| Crystal | Case | Functional | ΔZPE_ads (before reaction) [eV] | Zero-point energy correction to the reaction energy, from separated reactants to separated products [eV] |
|---|---|---|---|---|
| silicon (100)-(2×1) with a single fluorine on each dimer atom | etch step (*Si)GeF3 + F2(g) → *SiF + GeF4(g) (F2 breaking the last Ge-Si back bond; once the site has reacted with 2 F2; Ge in place of the reacting Si atom), 1.18 nm² cell | r²SCAN+rVV10 | 0.02 | 0.05 |